Computed values

PBEsol+DMFT predicts that Mn₂CoAl(110) in P4mm (film 4.0 angstroms in thickness) has a long-time d-shell moment in the paramagnet (maximum over sites) of 3.738 μB and a max. instantaneous d moment of 3.855 μB.
rVV10 predicts that a 2D sheet of AsP in P3m1 (4-layer stack) has an electronic density of states near the Fermi level (within about 0.2 eV) of 0.131 states/eV per atom.
DFT (r2SCAN) predicts that an Ag_Ni center in Ti₂Ni₂Al in P4/mbm (1 in every 12 substituted) has a lattice parameter a of 6.767 angstrom, a lattice parameter c of 3.070 angstrom, an average of the 9 shortest interatomic distances from the doping site of 2.676 angstrom and an atomic volume change ΔΩ/Ω_0 of 1.993 %.
hybrid DFT (HSE06) predicts that a neutral La vacancy (site 1 of 2) in SrLaO in P-1 (36-atom cell, from the pure elements) (remark: doubtful: it includes the strain energy of another functional's geometry) has an E_f of 2.34 eV.
DFT (r2SCAN) predicts that La₂PdGe₂(010) in C2/m (film 6.6 angstroms in thickness) has an E_surf of 1.26 J/m².
DFT (PBEsol) predicts that a Zn_Pd center in Pd₂AgSn in P4/mmm (1 in every 16 substituted) has a substitution energy E_sub of 0.68 eV.
DFT (r2SCAN) gives TaIrO₄(100) in C2/m (film 17.8 angstroms in thickness) an E_vac − E_VBM of 6.51 eV.
GFN1-xTB (tight binding) predicts that Co2Ni3Si10 in Immm has a mean atomic volume of 14.3 Å³/atom.
DFT (PBEsol) gives a neutral Ag_Ti center in Ag₃InTiSe₄ in P4̄3m (36 atoms per supercell) a cell spin magnetic moment of 3.001 μB and a maximum local spin moment of 0.193 μB.
SCAN predicts that Ga substituting for Mn in CaMnF6 in Fm-3m (1 in 4) (remark: doubtful: the moment doesn't fit the electron count, so bands are partly filled on this k-mesh) has a cell spin magnetic moment of 9.575 μB and a maximum local spin moment of 2.639 μB.
DFT (r2SCAN) predicts that Si substituting for Al in CuAlSTe in I212121 (1 in 8) has a substitution energy E_sub of 2.63 eV.
DFT (PBEsol) predicts that a neutral Mg_S center in kononovite (NaMgSO₄F) (32 atoms per supercell) has a strong-absorption edge at α = 10 × 10⁴ cm⁻¹ of 7.374 eV, a reflectivity R(λ = 589 nm) of 3.530 %, a n at 589 nm of 1.427, an optical constant k at λ = 589 nm of 0.163, a n at 193 nm of 1.758 and an optical constant k at λ = 193 nm of 0.106.
optB86b-vdW predicts that Hf₄Ti₃CN₆ in R3m (remark: doubtful: it includes the strain energy of another functional's geometry) has a heat of formation of -1.84 eV/atom.
MGGAC gives CdZn3S2Te2 in P3m1 a CBM effective mass of 0.21 m_e.
Stillinger-Weber (force field) predicts that Cd₂Hg₂SSe₃ in P3m1 (remark: without LO-TO splitting) has an ω_max(Γ) of 341 cm⁻¹.
hybrid DFT (HSE06) gives As substituting for Sb in ZnSiSb2 in I-42d (1 in 32) a substitution energy E_sub of -0.37 eV.
DFT (r2SCAN) predicts that Ni₃Sn(0001) in P6₃/mmc (film 6.3 angstroms in thickness) has an E_surf of 1.57 J/m².
optB88-vdW predicts that the (11-20) surface of PbSnPo2 in R-3m (9.2 Å film) has an electron affinity (EA) of 3.97 eV.
PBEsol+D3 gives a Sb_Te center in CaAl₂Te₄ in I422 (1 in every 16 substituted) a cell spin magnetic moment of 1 μB and a maximum local spin moment of 0.558 μB.
DFT (r2SCAN) gives Hf₂Sb(001) in I4/mmm (film 14.2 angstroms in thickness) an electronic density of states near the Fermi level (within about 0.2 eV) of 1.088 states/eV per atom.
DFT (r2SCAN) predicts that Pb₅SnS₄Se₂(101̄0) in P3̄m1 (film 10.9 angstroms in thickness) has a mean nearest-neighbour distance of 2.786 angstrom, a slab thickness d between the centres of the outermost atoms of 10.06 angstrom and a minimum atomic pair distance r_min of 2.654 angstrom.
DFT (PBEsol) predicts that Zr₃GaN in Cmcm (remark: without LO-TO splitting) has an ω_max(Γ) of 533 cm⁻¹.
hybrid DFT (HSE06) gives Zn₄STe₃ in Cm (remark: doubtful: it includes the strain energy of another functional's geometry) a heat of formation of -0.65 eV/atom.
WC predicts that Ba₂SrAu₆ in P6/mmm (remark: doubtful: it includes the strain energy of another functional's geometry) has a heat of formation of -0.70 eV/atom.